compound	symmetry	system	method	remark	result
Ag3CuAu2Sn2	Amm2	-	MS-PBEl	doubtful: it includes the strain energy of another functional's geometry	ΔHf 0.0 eV/atom
Ba2HfS2Se2	I4/mmm	+2.4% biaxial strain in the (001) plane	DFT (r2SCAN)	-	frequency of the lowest Γ-point optical mode (negative values denote imaginary frequencies) 50.88 cm-1